Computed values

compound & space group & method & C_abs/V of a small sphere in water (400–700 nm) [μm²/μm³] & C_abs/V of a small sphere in water (700–1350 nm) [μm²/μm³] \\
\hline
Ce2TaMoN6 & P21/c & DFT (r2SCAN) & 14 & 4.4 \\
Sc5MgAu6 & Immm, orthorhombic & DFT (r2SCAN) & 28 & 6.8 \\
La2Pd3Al & P63/mmc, hexagonal & DFT (r2SCAN) & 17 & 4.6 \\
Zr3C2As & P63/mmc, hexagonal & DFT (r2SCAN) & 15 & 6.3 \\
Ca3Ga2Si2 & C2/m, monoclinic & DFT (r2SCAN) & 14 & 6.5 \\
Ni3AgSb8 & R-3, rhombohedral & DFT (r2SCAN) & 9.8 & 3.1 \\
La4CuZn3 & P4/mmm & DFT (r2SCAN) & 21 & 5.5 \\
Pd2Se3 & R-3c, rhombohedral & DFT (r2SCAN) & 17 & 5.9 \\
TaNb5Rh2 & P-4m2 & DFT (r2SCAN) & 9.2 & 2.7 \\
Ta3Mo5 & Immm, orthorhombic & DFT (r2SCAN) & 11 & 4.0 \\
TiCoRuZn & F-43m, cubic & DFT (r2SCAN) & 9.1 & 3.7 \\
Nb2MnRu & Fm-3m, cubic & DFT (r2SCAN) & 9.4 & 2.8 \\
La2BC2 & I4/mmm, tetragonal & DFT (r2SCAN) & 13 & 18 \\
ScAu6Zn6 & Immm & DFT (r2SCAN) & 16 & 3.3 \\
Y4AlSi4 & C2/m, monoclinic & DFT (r2SCAN) & 13 & 5.9 \\
La2Ir3PtSb4 & P-4m2 & DFT (r2SCAN) & 16 & 8.4 \\
TiCrB & C2/m, monoclinic & DFT (r2SCAN) & 10 & 4.3 \\
YScMn2Si2 & P4mm, tetragonal & DFT (r2SCAN) & 16 & 4.7 \\
Y3BiTe2 & Immm, orthorhombic & r2SCAN+rVV10 & 13 & 21 \\
Pd5GeSi & P4/mmm, tetragonal & DFT (r2SCAN) & 15 & 2.9 \\
SrPtCuSb2 & P4/nmm, tetragonal & DFT (r2SCAN) & 17 & 9.6 \\
Sb2S & P-3m1 & r2SCAN+rVV10 & 7.7 & 2.9 \\
Ba2Ni2Au & Immm, orthorhombic & DFT (r2SCAN) & 19 & 6.3 \\
Pd3Cu2Ga4 & C2/m & DFT (r2SCAN) & 21 & 3.3 \\